Calculated properties

V3Pd5 (space group Cmmm), neutral V vacancy (next to 8 Pd and 4 V), 32-atom cell / r2SCAN (remark: doubtful: the cells may be in different spin or electronic states, so their differences needn't come from the stated change) / mean outward shift of the defect site's first shell of neighbours: -0.027 Å / largest shift of a host atom: 0.137 Å
monoclinic Hf5TiN6 (space group P2/m, no. 10), V_Hf× center (site 2 of 3), cell size N_atoms = 24 / r2SCAN / mean outward shift of the defect site's first shell of neighbours: 0.102 Å / largest shift of a host atom: 0.112 Å
orthorhombic SrGaBi (space group Pnma, no. 62), Ga_Bi× center, cell size N_atoms = 24 / r2SCAN / mean outward shift of the defect site's first shell of neighbours: -0.127 Å / largest shift of a host atom: 0.409 Å
tetragonal Rb2CaAgF6 (space group P4/mmm, no. 123), V_Rb× center, cell size N_atoms = 30 / PBEsol / mean outward shift of the defect site's first shell of neighbours: 0.122 Å / largest shift of a host atom: 0.199 Å
rhombohedral Ti4CrCN4 (space group R-3m, no. 166), V_C× center, cell size N_atoms = 40 / r2SCAN / mean outward shift of the defect site's first shell of neighbours: 0.080 Å / largest shift of a host atom: 0.082 Å
GdCo3Ga2 (space group P6/mmm), neutral Ga vacancy, 36-atom cell / PBEsol / mean outward shift of the defect site's first shell of neighbours: -0.077 Å / largest shift of a host atom: 0.112 Å
trigonal Mg2ZnO3 (space group P-3m1, no. 164), V_Zn× center, cell size N_atoms = 24 / r2SCAN / mean outward shift of the defect site's first shell of neighbours: 0.083 Å / largest shift of a host atom: 0.099 Å
trigonal Mg3La3PdAu2 (space group P31m, no. 157), La_Mg× center, cell size N_atoms = 54 / r2SCAN / mean outward shift of the defect site's first shell of neighbours: 0.117 Å / largest shift of a host atom: 0.174 Å
orthorhombic WRuO4 (space group Cmmm, no. 65), V_O× center (next to 2 Ru and 1 W), cell size N_atoms = 24 / r2SCAN / mean outward shift of the defect site's first shell of neighbours: -0.037 Å / largest shift of a host atom: 0.103 Å
triclinic Sn3Ge9Si2 (space group P1, no. 1), Sn_Ge× center (site 5 of 9), cell size N_atoms = 28 / r2SCAN / mean outward shift of the defect site's first shell of neighbours: 0.128 Å / largest shift of a host atom: 0.153 Å
tetragonal ScZn2Ga (space group P4/mmm, no. 123), V_Ga× center, cell size N_atoms = 32 / r2SCAN / mean outward shift of the defect site's first shell of neighbours: 0.036 Å / largest shift of a host atom: 0.078 Å
tetragonal V2MoFe (space group P4/mmm, no. 123), Mo_V× center, cell size N_atoms = 32 / r2SCAN / mean outward shift of the defect site's first shell of neighbours: 0.023 Å / largest shift of a host atom: 0.026 Å
monoclinic InB5N4As2 (space group Cm, no. 8), V_B× center (site 1 of 5), cell size N_atoms = 36 / r2SCAN (remark: doubtful: the result may have an error that comes from the set-up or the analysis) / mean outward shift of the defect site's first shell of neighbours: 0.282 Å
tetragonal In4SbSe3 (space group I4/mmm, no. 139), Sb_Se× center (site 2 of 2), cell size N_atoms = 32 / r2SCAN / mean outward shift of the defect site's first shell of neighbours: 0.024 Å / largest shift of a host atom: 0.061 Å
Pb8S4SeTe3 (space group P-1), neutral Pb vacancy (site 3 of 4), 32-atom cell / r2SCAN / mean outward shift of the defect site's first shell of neighbours: 0.109 Å / largest shift of a host atom: 0.300 Å
trigonal Al2WO6 (space group P-31m, no. 162), V_Al× center, cell size N_atoms = 27 / r2SCAN / mean outward shift of the defect site's first shell of neighbours: 0.156 Å / largest shift of a host atom: 0.157 Å